Simulation summary

formula & space group & system & theory & remark & surface energy σ [J m⁻²] \\
\hline
cubic potassium hexachloropalladate(111) & Fm-3m, no. 225 & 23.0-Å-thick slab & LDA & doubtful: it includes the strain energy of another functional's geometry & 0.14 \\